DFT results

DFT-PBEsol predicts that monoclinic Mn-Pd-Ga compound Mn2Pd8Ga (space group C2/m) (remark: not the ground state) has an avg. NN distance at the Mn site (12 neighbors) of 2.722 Å. HSE06+D3(BJ) predicts that triclinic C18H4Cl4As4S4 (space group P-1) has a calculated E_gap of 1.57 eV.